{"compound": "hexagonal ZrIrP(10-10)", "space_group": "#189", "system": "16.6 Å film", "method": "r2SCAN+SOC", "work function Φ [eV]": 3.25}
{"compound": "V3Mo2Cr4", "space_group": "P-3m1", "system": "(10-10) surface, 3.6 Å film", "method": "DFT-HSE06", "work function Φ [eV]": 4.04}
{"compound": "tetragonal HfPd4In3(100)", "space_group": "#139", "system": "6.9 Å film", "method": "DFT-PBEsol", "work function Φ [eV]": 4.45}
{"compound": "monoclinic In2Al(001)", "space_group": "#15", "system": "11.1 Å film", "method": "MGGAC", "work function Φ [eV]": 4.11}
{"compound": "CaIrSn", "system": "(100) surface slab, about 11 Å thick (on the ordered crystal's own axes), with Sr for the outermost Ca", "method": "WC", "work function Φ [eV]": 3.03}
{"compound": "Rh4Co", "space_group": "I4/m", "system": "(110) surface, 4.2 Å film", "method": "DFT-HSE06", "work function Φ [eV]": 4.34}
{"compound": "Y3Ni2CuAl3", "system": "(10-10) surface slab, about 12 Å thick (on the ordered crystal's own axes)", "method": "PBEsol+SOC", "work function Φ [eV]": 3.12}
{"compound": "tetragonal Y5RuIr4(110)", "space_group": "#123", "system": "7.2 Å film", "method": "DFT-r2SCAN", "work function Φ [eV]": 3.84}
{"compound": "tetragonal W5RuPt4(101)", "space_group": "#123", "system": "10.8 Å film", "method": "DFT-HSE06", "work function Φ [eV]": 4.99}
{"compound": "TaRu5Si4", "system": "(101) surface slab, about 9 Å thick (on the ordered crystal's own axes), with Ir for the outermost Ru", "method": "DFT-r2SCAN", "work function Φ [eV]": 4.79}
{"compound": "tetragonal ErMn2Si2(100)", "space_group": "#139", "system": "7.7 Å film", "method": "DFT-PBEsol", "work function Φ [eV]": 4.08}
{"compound": "hexagonal CaVGe3(10-10)", "space_group": "#194", "system": "5.3 Å film", "method": "DFT-HSE06", "work function Φ [eV]": 4.01}